Simulation summary

InY4S3 in I4/mmm by r²SCAN+SOC -> mean atomic volume 23.5 Å³ per atom